{"formula": "CdCsHoTe3", "sg": "No. 63", "case": "N atom occupying a Te lattice site (N_Te), site 8f at 0 0.38 0.54", "xc": "DD-RSH-CAM", "remark": "4f levels left out", "(-/+) thermodynamic transition level above the valence band edge [eV]": 0.63, "(-/+) thermodynamic transition level below the conduction band edge [eV]": 1.91}
{"formula": "α-SnSe", "sg": "Pnma", "case": "Se on Sn's site", "xc": "HSE06", "remark": "further charges may be stable", "(2-/0) thermodynamic transition level above the valence band edge [eV]": 0.72, "(2-/0) thermodynamic transition level below the conduction band edge [eV]": 0.33}